DFT results

With r²SCAN on r²SCAN+rVV10 geometries, we obtain for a surface Ga atom (bonded to 3 O, and to N of the adsorbate; 1.6 Å below the adsorbate-free surface's top heavy atom) beside the adsorbed product of the step OH* + N2H4 → NHNH2* + H2O on hydroxyl-covered β-Ga2O3(010) slab with 5.8 terminal and 5.8 bridging OH per nm² of surface (at a coverage of 0.73/nm²) (remark: the product may have lower forms) a Q_Bader of Ga (ground state) of 1.82 e and a Bader charge of Ga with the core hole (hole charge included) of 2.21 e.